crystal; symmetry; functional; remark; result
tetragonal Cd29In2Se24S8; #111; r²SCAN+rVV10; -; net moment 0.00 μB/atom
hexagonal Ni2Sn; #194; PBEsol; -; volume 13.4 Å³/atom
triclinic Mn2Co2GeSi; #1; r2SCAN; -; "shear modulus 84 GPa; Young's modulus 214 GPa"
Bi2Pt2O7 pyrochlore(331); -; r2SCAN; may be polar; surface energy 1.09 J/m2